Simulation summary

We ran r2SCAN+U on CaMoSiO5 (C2/c) and found that its elastic stiffness constant C46 is 14.3 GPa.

We ran r²SCAN on VCr5Ir6 (Immm) and found that its elastic stiffness constant C44 is 178 GPa, its elastic stiffness constant C55 is 199 GPa and its elastic stiffness constant C66 is 181 GPa.

When VAgAu2 (P4/mmm) is calculated with r²SCAN, the elastic stiffness constant C11 is 175 GPa, the elastic stiffness constant C12 is 93.6 GPa, the elastic stiffness constant C13 is 114 GPa, the elastic stiffness constant C33 is 180 GPa, the elastic stiffness constant C44 is 60.8 GPa and the elastic stiffness constant C66 is 34.9 GPa.

We ran r2SCAN+rVV10 on BaAg2Se2 (C2/c) and found that its elastic stiffness constant C11 is 62.7 GPa, its elastic stiffness constant C12 is 49.1 GPa, its elastic stiffness constant C13 is 32.5 GPa, its elastic stiffness constant C22 is 68.2 GPa, its elastic stiffness constant C23 is 17.1 GPa and its elastic stiffness constant C33 is 74.8 GPa.

We ran r²SCAN on monoclinic NiCo2Se4 and found that its elastic stiffness constant C11 is 109 GPa, its elastic stiffness constant C12 is 44.4 GPa, its elastic stiffness constant C13 is 44.0 GPa, its elastic stiffness constant C22 is 183 GPa, its elastic stiffness constant C23 is 68.9 GPa and its elastic stiffness constant C33 is 154 GPa.

We ran r²SCAN on CeRh2O5 (Pnma) and found that its elastic stiffness constant C11 is 365 GPa, its elastic stiffness constant C12 is 132 GPa, its elastic stiffness constant C13 is 165 GPa, its elastic stiffness constant C22 is 338 GPa, its elastic stiffness constant C23 is 171 GPa and its elastic stiffness constant C33 is 316 GPa.

When aluminum niobate (AlNbO4) (C2/m) is calculated with r²SCAN, the elastic stiffness constant C46 is -8.2 GPa.

We ran r²SCAN on Y2Au2Si3 (Cmcm) and found that its elastic stiffness constant C44 is 49.1 GPa, its elastic stiffness constant C55 is 65.7 GPa and its elastic stiffness constant C66 is 54.1 GPa.

We ran r2SCAN+rVV10 on zirconium tritelluride (ZrTe3) (Cmcm) (remark: elastically unstable) and found that its elastic stiffness constant C11 is 121 GPa, its elastic stiffness constant C12 is 8.5 GPa, its elastic stiffness constant C13 is 12.7 GPa, its elastic stiffness constant C22 is 44.6 GPa, its elastic stiffness constant C23 is 13.5 GPa and its elastic stiffness constant C33 is 80.3 GPa.

We ran r²SCAN on Ta2O3(SeO3)2 (P2_1/c) and found that its elastic stiffness constant C46 is 3.3 GPa.

When Zr4GaGe3 (Pm) is calculated with r²SCAN, the elastic stiffness constant C11 is 259 GPa, the elastic stiffness constant C12 is 67.0 GPa, the elastic stiffness constant C13 is 78.9 GPa, the elastic stiffness constant C22 is 216 GPa, the elastic stiffness constant C23 is 102 GPa and the elastic stiffness constant C33 is 204 GPa.

We ran r²SCAN on CaSnTeO6 (P312) and found that its elastic stiffness constant C11 is 253 GPa, its elastic stiffness constant C12 is 118 GPa, its elastic stiffness constant C13 is 55.8 GPa, its elastic stiffness constant C33 is 112 GPa, its elastic stiffness constant C44 is 46.1 GPa and its elastic stiffness constant C15 is -10.3 GPa.